DFT results

When a Zn atom (bonded to 5 O; to 4 O without the defect; 2.72 Å from the defect) at interstitial H (charge +1; as a hydroxyl; nearest metals Ga at 2.5 Å, Zn at 2.7 Å, In at 2.9 Å, Ga at 3.0 Å and In at 3.0 Å) in a-InGaZnO4 at a low density of 5.24 g/cm³ is calculated with r²SCAN (remark: such values missed their lab check; a learned potential made the glass; the sign means little, as η is near 1), the ⁶⁷Zn quadrupolar coupling constant C_Q is -39.5 MHz and the quadrupole asymmetry parameter η is 0.97.